First-principles data

compound  space group  system  theory  ⁶⁹Ga quadrupolar coupling constant C_Q [MHz]  site spin magnetisation (Voronoi-cell integration) [electrons]
wurtzite GaN  P63mc  Li on Ga's site next to S on N's site, charge +1, spin 1, about Cs symmetry, nucleus: Ga with 4 N at 1.92 to 1.98 Å, 1.98 Å from the atom with the most spin, mean of 2 alike  PBEsol on HSE06 geometries  14.4  0.003